DFT results

Q: What does DFT (r2SCAN) give for AuAlSe2 [P42/m] (remark: doubtful: two programs disagree under PBEsol)?
A: The mean distance from the Au site to its 2 nearest neighbours is 2.435 Å.

Q: What does DFT (r2SCAN) give for AuAlSe2O8 [C2/m]?
A: The mean distance from the Au site to its 2 nearest neighbours is 2.033 Å.

Q: What does DFT (r2SCAN) give for KAuCdS2 [P2/c] (remark: doubtful: two programs disagree under PBEsol)?
A: The mean distance from the Au site to its 2 nearest neighbours is 2.315 Å.